Computed values

α-quartz SiO<sub>2</sub>(0001) with a geminal silanol density of 9.7 nm⁻², surface O atom (bonded to Si; accepting an H bond from N, accepting an H bond from O; 0.1 Å below the adsorbate-free surface's top heavy atom) beside reacted Sn(NMe2)4 (turned into C8H26N4Sn (with H2 from the slab, on O)), θ = 0.70 nm⁻²; r²SCAN ΔSCF on r²SCAN+rVV10 geometries (remark: its lab check passed, but had no case like this; other products may be lower); O 1s core-level binding energy (CLBE, from the surface's pre-adsorption vacuum level, aligned to one measured peak) 535.60 eV; binding energy offset of the oxygen 1s photoemission peak from the substrate's own peak -2.40 eV; initial-state O 1s chemical shift referenced to the substrate signal -1.96 eV; O 1s final-state shift vs. the substrate line -0.44 eV